Calculated properties

formula  symmetry  method  E_f [eV/atom]
HfCoGa5  P4/mmm  MACE-MPA-0 (machine-learned potential)  -0.38